Calculated properties

Formula & Space group & Theory & Remark & Result \\
\hline
YCo$_{3}$Zn$_{2}$ & P6/mmm, hexagonal & DFT (r2SCAN) & - & perceptual lightness L* 80; CIE 1976 a* coordinate 0.00; b* (CIELAB color) 4; C* (CIELAB color) 4 \\
Ce2TiReN6 & P21/c & DFT (r2SCAN) & - & optical dielectric constant (real part, 633 nm) 8.0; imaginary relative permittivity (2nk) at 633 nm 18 \\
ScCo$_{3}$C & Pm$\bar{3}$m, cubic & r2SCAN+SOC & - & net spin magnetization 0.66 T \\
C10H13NO5 & P-1 & r2SCAN+rVV10 & - & main component V$_{zz}$ of the EFG tensor at N 2.72 ×10²¹ V/m²; (V$_{xx}$ − V$_{yy}$)/V$_{zz}$ at the N site 0.21; magnitude of the N quadrupole coupling constant 1.34 MHz; highest zero-field quadrupole resonance frequency of the N nuclei 1.08 MHz \\
BaMo$_{3}$As$_{3}$ & P6$_{3}$/m, hexagonal & DFT (r2SCAN) & - & Drude plasma energy ħΩ_p 1.76 eV; rms band velocity at the Fermi level 2.07 ×10⁵ m/s; ρ$_{0}$ × λ 35.2 ×10⁻¹⁶ Ω m²; smallest intraband plasma frequency 1.31 eV; highest plasma frequency ω$_{p}$ in any direction 2.41 eV; ρλ product along the best axis 19.6 ×10⁻¹⁶ Ω m² \\
SrCu3O4 & Cmmm & DFT (r2SCAN) & - & volume per atom 13 Å^3/atom \\
Sr$_{2}$PdAgP$_{2}$ & P$\bar{6}$m2, hexagonal & DFT (r2SCAN) & metallic, and in good metals electrons carry most of the heat & PBEsol Wiedemann-Franz electronic thermal conductivity κ$_{el}$ at 300 K 43 W/m-K; ratio of bulk to shear moduli (K/G) 1.90; longitudinal sound velocity 4.66 km s⁻¹; v$_{t}$ 2.59 km s⁻¹; average sound velocity 2.89 km s⁻¹; Debye temp. 304 K; minimum lattice thermal conductivity κ$_{min}$ 0.68 W/m-K \\
Ti$_{9}$In$_{3}$C$_{2}$ & P$\bar{3}$m1, trigonal & DFT (r2SCAN) & - & worst-axis ρ$_{0λ}$ 31.2 ×10⁻¹⁶ Ω m²; degree of spin polarization of the current -48 % \\